Simulation summary

With r²SCAN, we obtain for PdCoSe$_{3}$ (space group P$\bar{1}$) a formation energy of -0.25 eV atom⁻¹.
With r²SCAN, we obtain for BiMg$_{3}$N (space group C2/m) a Bader partial charge averaged over Mg sites of 1.47 e, a Bader partial charge averaged over Bi sites of -1.88 e and a Bader partial charge averaged over N sites of -2.53 e.
With r²SCAN+rVV10, we obtain for C$_{12}$H$_{20}$N$_{2}$OSi (space group P2$_{1}$) an occupation n_2p per N atom of 3.1, an occupied N 2p band center relative to the valence band maximum of -3.90 eV, an occupation n_1s per H atom of 0.7, an occupied H 1s band center relative to the valence band maximum of -5.09 eV, an occupation n_3p per Si atom of 1.5 and an occupied Si 3p band center relative to the valence band maximum of -4.13 eV.
Calculations on Pt$_{3}$P$_{2}$S$_{8}$ (space group P$\bar{3}$m1) with r²SCAN+rVV10 yield a m* of holes parallel to the (001) plane of 2.0 m_e and a hole effective mass along the c axis of 8.2 m_e.